Calculations on Al(CH2CHCH2)Cl2 adsorbed on the Al/Ni-terminated NiAl(110) surface with rev-vdW-DF2 yield a shortest Al-Ni distance (adsorbate Al, surface Ni) of 2.33 Å, a shortest bond from adsorbate Al to surface Al of 3.02 Å, a shortest Cl-Al distance (adsorbate Cl, surface Al) of 2.51 Å, a longest intra-adsorbate C-C bond length of 1.46 Å, a length of the Al–C bond in the adsorbed state of 2.02 Å and a longest Al–Cl bond in the adsorbed species of 2.30 Å.